G0W0@ωB97X-D3(BJ)//ωB97X-D3(BJ) predicts that gaseous SbEt (name: ethylantimony) (remark: not checked against measurements) has a binding energy of occupied level 1 counted down from the HOMO, degenerate levels counted once of 8.2 eV, a binding energy of occupied level 2 counted down from the HOMO, degenerate levels counted once of 9.5 eV, a binding energy of occupied level 3 counted down from the HOMO, degenerate levels counted once of 10.0 eV, a binding energy of occupied level 4 counted down from the HOMO, degenerate levels counted once of 12.9 eV, a binding energy of occupied level 5 counted down from the HOMO, degenerate levels counted once of 13.2 eV and a binding energy of occupied level 6 counted down from the HOMO, degenerate levels counted once of 14.1 eV.
G0W0@ωB97X-D3(BJ)//ωB97X-D3(BJ) predicts that gaseous W(CO)4 (name: tetracarbonyltungsten) (remark: not checked against measurements) has a binding energy of occupied level 1 counted down from the HOMO, degenerate levels counted once of 8.1 eV, a binding energy of occupied level 2 counted down from the HOMO, degenerate levels counted once of 8.3 eV, a binding energy of occupied level 3 counted down from the HOMO, degenerate levels counted once of 13.9 eV, a binding energy of occupied level 4 counted down from the HOMO, degenerate levels counted once of 14.3 eV, a binding energy of occupied level 5 counted down from the HOMO, degenerate levels counted once of 14.7 eV and a binding energy of occupied level 6 counted down from the HOMO, degenerate levels counted once of 15.1 eV.
G0W0@ωB97X-D3(BJ)//ωB97X-D3(BJ) predicts that gaseous SiMe3(OiPr) (name: isopropoxytrimethylsilane) has a binding energy of occupied level 1 counted down from the HOMO, degenerate levels counted once of 9.9 eV, a binding energy of occupied level 2 counted down from the HOMO, degenerate levels counted once of 10.6 eV, a binding energy of occupied level 3 counted down from the HOMO, degenerate levels counted once of 11.3 eV, a binding energy of occupied level 4 counted down from the HOMO, degenerate levels counted once of 12.9 eV, a binding energy of occupied level 5 counted down from the HOMO, degenerate levels counted once of 13.2 eV and a binding energy of occupied level 6 counted down from the HOMO, degenerate levels counted once of 13.7 eV.
G0W0@ωB97X-D3(BJ)//ωB97X-D3(BJ) gives gaseous Si(NMe2)(OEt) (name: (dimethylamido)(ethoxo)silicon) a binding energy of occupied level 1 counted down from the HOMO, degenerate levels counted once of 8.7 eV, a binding energy of occupied level 2 counted down from the HOMO, degenerate levels counted once of 9.0 eV, a binding energy of occupied level 3 counted down from the HOMO, degenerate levels counted once of 11.2 eV, a binding energy of occupied level 4 counted down from the HOMO, degenerate levels counted once of 11.6 eV, a binding energy of occupied level 5 counted down from the HOMO, degenerate levels counted once of 13.1 eV and a binding energy of occupied level 6 counted down from the HOMO, degenerate levels counted once of 13.5 eV.
G0W0@ωB97X-D3(BJ)//ωB97X-D3(BJ) predicts that gaseous W(C6H6)2 (name: bis(benzene)tungsten) (remark: not checked against measurements) has a binding energy of occupied level 1 counted down from the HOMO, degenerate levels counted once of 4.9 eV, a binding energy of occupied level 2 counted down from the HOMO, degenerate levels counted once of 6.2 eV, a binding energy of occupied level 3 counted down from the HOMO, degenerate levels counted once of 9.7 eV, a binding energy of occupied level 4 counted down from the HOMO, degenerate levels counted once of 10.2 eV, a binding energy of occupied level 5 counted down from the HOMO, degenerate levels counted once of 11.9 eV and a binding energy of occupied level 6 counted down from the HOMO, degenerate levels counted once of 12.2 eV.
G0W0@ωB97X-D3(BJ)//ωB97X-D3(BJ) gives gaseous V(NHMe)4 (name: tetrakis(methylamido)vanadium) (remark: not checked against measurements) a binding energy of occupied level 1 counted down from the HOMO, degenerate levels counted once of 7.4 eV, a binding energy of occupied level 2 counted down from the HOMO, degenerate levels counted once of 8.1 eV, a binding energy of occupied level 3 counted down from the HOMO, degenerate levels counted once of 8.3 eV, a binding energy of occupied level 4 counted down from the HOMO, degenerate levels counted once of 8.7 eV, a binding energy of occupied level 5 counted down from the HOMO, degenerate levels counted once of 9.4 eV and a binding energy of occupied level 6 counted down from the HOMO, degenerate levels counted once of 11.4 eV.
G0W0@ωB97X-D3(BJ)//ωB97X-D3(BJ) predicts that gaseous CI (name: iodomethylidyne radical) (remark: not checked against measurements) has a binding energy of occupied level 1 counted down from the HOMO, degenerate levels counted once of 8.9 eV, a binding energy of occupied level 2 counted down from the HOMO, degenerate levels counted once of 11.0 eV, a binding energy of occupied level 3 counted down from the HOMO, degenerate levels counted once of 11.1 eV, a binding energy of occupied level 4 counted down from the HOMO, degenerate levels counted once of 11.5 eV, a binding energy of occupied level 5 counted down from the HOMO, degenerate levels counted once of 11.6 eV and a binding energy of occupied level 6 counted down from the HOMO, degenerate levels counted once of 12.1 eV.
G0W0@ωB97X-D3(BJ)//ωB97X-D3(BJ) predicts that gaseous Te(tBu)F (name: (tert-butyl)fluorotellurium) has a binding energy of occupied level 1 counted down from the HOMO, degenerate levels counted once of 8.1 eV.
G0W0@ωB97X-D3(BJ)//ωB97X-D3(BJ) predicts that gaseous PbI3 (name: lead triiodide) (remark: not checked against measurements) has a binding energy of occupied level 1 counted down from the HOMO, degenerate levels counted once of 8.7 eV, a binding energy of occupied level 2 counted down from the HOMO, degenerate levels counted once of 9.8 eV, a binding energy of occupied level 3 counted down from the HOMO, degenerate levels counted once of 10.2 eV, a binding energy of occupied level 4 counted down from the HOMO, degenerate levels counted once of 10.5 eV, a binding energy of occupied level 5 counted down from the HOMO, degenerate levels counted once of 10.8 eV and a binding energy of occupied level 6 counted down from the HOMO, degenerate levels counted once of 11.1 eV.
G0W0@ωB97X-D3(BJ)//ωB97X-D3(BJ) predicts that gaseous CuCl(NMe3) (name: chloro(trimethylamine)copper) (remark: not checked against measurements) has a binding energy of occupied level 1 counted down from the HOMO, degenerate levels counted once of 8.5 eV, a binding energy of occupied level 2 counted down from the HOMO, degenerate levels counted once of 8.8 eV, a binding energy of occupied level 3 counted down from the HOMO, degenerate levels counted once of 9.6 eV, a binding energy of occupied level 4 counted down from the HOMO, degenerate levels counted once of 10.4 eV, a binding energy of occupied level 5 counted down from the HOMO, degenerate levels counted once of 10.7 eV and a binding energy of occupied level 6 counted down from the HOMO, degenerate levels counted once of 12.3 eV.
G0W0@ωB97X-D3(BJ)//ωB97X-D3(BJ) predicts that gaseous MoO(acac)2 (name: bis(acetylacetonato)oxomolybdenum) (remark: not checked against measurements) has a binding energy of occupied level 1 counted down from the HOMO, degenerate levels counted once of 6.1 eV, a binding energy of occupied level 2 counted down from the HOMO, degenerate levels counted once of 8.8 eV, a binding energy of occupied level 3 counted down from the HOMO, degenerate levels counted once of 9.0 eV, a binding energy of occupied level 4 counted down from the HOMO, degenerate levels counted once of 10.0 eV, a binding energy of occupied level 5 counted down from the HOMO, degenerate levels counted once of 10.4 eV and a binding energy of occupied level 6 counted down from the HOMO, degenerate levels counted once of 10.7 eV.
G0W0@ωB97X-D3(BJ)//ωB97X-D3(BJ) predicts that gaseous CoI(CO) (name: carbonyliodocobalt) (remark: not checked against measurements) has a binding energy of occupied level 1 counted down from the HOMO, degenerate levels counted once of 8.7 eV, a binding energy of occupied level 2 counted down from the HOMO, degenerate levels counted once of 8.9 eV, a binding energy of occupied level 3 counted down from the HOMO, degenerate levels counted once of 9.5 eV, a binding energy of occupied level 4 counted down from the HOMO, degenerate levels counted once of 9.9 eV, a binding energy of occupied level 5 counted down from the HOMO, degenerate levels counted once of 10.1 eV and a binding energy of occupied level 6 counted down from the HOMO, degenerate levels counted once of 10.3 eV.
G0W0@ωB97X-D3(BJ)//ωB97X-D3(BJ) predicts that gaseous NEt3 (name: triethylamine) has a binding energy of occupied level 1 counted down from the HOMO, degenerate levels counted once of 8.2 eV, a binding energy of occupied level 2 counted down from the HOMO, degenerate levels counted once of 11.9 eV, a binding energy of occupied level 3 counted down from the HOMO, degenerate levels counted once of 12.2 eV, a binding energy of occupied level 4 counted down from the HOMO, degenerate levels counted once of 12.5 eV, a binding energy of occupied level 5 counted down from the HOMO, degenerate levels counted once of 13.0 eV and a binding energy of occupied level 6 counted down from the HOMO, degenerate levels counted once of 13.4 eV.
G0W0@ωB97X-D3(BJ)//ωB97X-D3(BJ) gives gaseous Mg(O2CH)2 (name: bis(formato)magnesium) a binding energy of occupied level 1 counted down from the HOMO, degenerate levels counted once of 12.0 eV.
G0W0@ωB97X-D3(BJ)//ωB97X-D3(BJ) gives gaseous V(NtBu)I3 (name: (tert-butylimido)triiodovanadium) (remark: not checked against measurements) a binding energy of occupied level 1 counted down from the HOMO, degenerate levels counted once of 9.1 eV, a binding energy of occupied level 2 counted down from the HOMO, degenerate levels counted once of 9.1 eV, a binding energy of occupied level 3 counted down from the HOMO, degenerate levels counted once of 10.2 eV, a binding energy of occupied level 4 counted down from the HOMO, degenerate levels counted once of 10.3 eV, a binding energy of occupied level 5 counted down from the HOMO, degenerate levels counted once of 10.7 eV and a binding energy of occupied level 6 counted down from the HOMO, degenerate levels counted once of 11.4 eV.
G0W0@ωB97X-D3(BJ)//ωB97X-D3(BJ) predicts that gaseous AsF5 (name: arsenic pentafluoride) has a binding energy of occupied level 1 counted down from the HOMO, degenerate levels counted once of 15.8 eV, a binding energy of occupied level 2 counted down from the HOMO, degenerate levels counted once of 16.4 eV, a binding energy of occupied level 3 counted down from the HOMO, degenerate levels counted once of 16.9 eV, a binding energy of occupied level 4 counted down from the HOMO, degenerate levels counted once of 17.6 eV, a binding energy of occupied level 5 counted down from the HOMO, degenerate levels counted once of 18.2 eV and a binding energy of occupied level 6 counted down from the HOMO, degenerate levels counted once of 20.0 eV.